Crystal & Case & Method & Share of the mode's kinetic energy (on the defect's C) & Share of the mode's kinetic energy (on an O 1.41 Å from the defect's C) & Share of the mode's kinetic energy (on an O 1.37 Å from the defect's C) \\
\hline
monoclinic ZrO₂ & Y replacing Zr adjacent to C replacing O, charge +2, at a 3-fold site of O, C1 symmetry, local vibrational mode: the 2nd highest of 2, mainly a stretch of O-C & r²SCAN & 0.63 & 0.30 & 0.02 \\